CaLiYIn in F-43m (on the lattice of CaLiScIn) was studied in HSE06, where its lowest optical phonon at the zone centre (negative if imaginary) equals 132.4 cm⁻¹.
Within r2SCAN, HfTaB4 in P6/mmm (on the lattice of HfZrB4) is found to have a resistivity from phonons at 300 K (in the basal plane) of 9.358 μΩ cm, a resistivity from phonons at 300 K (along c) of 10.84 μΩ cm, an electron-phonon coupling constant λ of 0.506 and an electrons' mean free path at 300 K of 10.13 nm.
PbGe2Si5 in Pmm2 was studied in optB88-vdW, where its volume equals 24 Å³ per atom.
Within optB88-vdW, ZnInAlTe4 in I-4, #82 (remark: doubtful) is found to have a mean electron effective mass of 0.14 electron masses.
Within LDA, AgInSn2 in P4/mmm, #123 (remark: without LO-TO splitting) is found to have a highest zone-center phonon frequency of 115 cm⁻¹.
Na2SiSeO6 in R3, #146 was studied in r2SCAN (remark: doubtful), where its hole mass (harmonic mean over directions) equals 7.744 m_e.
SrPd2Al3 in P6/mmm, #191 was studied in LDA, where its formation energy equals -0.7 eV per atom.
β-tin in I4_1/amd, #141 was studied in PBEsol, where its resistivity times mean free path, ρλ (in the basal plane) equals 7.943 10⁻¹⁶ Ω m² and its resistivity times mean free path, ρλ (along c) equals 9.402 10⁻¹⁶ Ω m².